DFT results

* trigonal ordered WSe$_{1.25}$Te$_{0.75}$ in P3m1: BEEF-vdW directionally averaged hole effective mass (harmonic mean) 0.772 m_0
* tetragonal AgCs$_3$Br$_2$ in I4/mmm: MS0 directionally averaged hole effective mass (harmonic mean) 0.800 m_0